Calculated properties

missing O atom with S added, near the boundary of amorphous ZrO2 on amorphous Al2O3 (0.1 Å into the a-Al2O3 from interface 1) was studied in r2SCAN (remark: one site in one model; includes a wider rearrangement of the stack; a lower structure may be missing; not checked against measurements), where its ΔEr of passivation with orthorhombic S8 as source (ΔEr < 0 exothermic), EF = midgap of a-ZrO2 equals 0.28 eV and its ΔE_rxn for passivation from H2S releasing H2 (exothermic negative), at mid-gap EF of amorphous ZrO2 equals 0.57 eV.
an O vacancy with added S near the interface of amorphous Al2O3 on amorphous In3GaZn2O8 (0.4 Å into the amorphous Al2O3 from interface 1) was studied in HISS (remark: one site in one model; a lower structure may be missing; the passivant doesn't stay bonded at the defect; its depth differs with its charge; not checked against measurements), where its ΔEr of passivation with orthorhombic S8 as source (ΔEr < 0 exothermic), EF = midgap of a-In3GaZn2O8 equals 0.42 eV and its ΔE_rxn for passivation from H2S releasing H2 (exothermic negative), at mid-gap EF of amorphous In3GaZn2O8 equals 0.92 eV.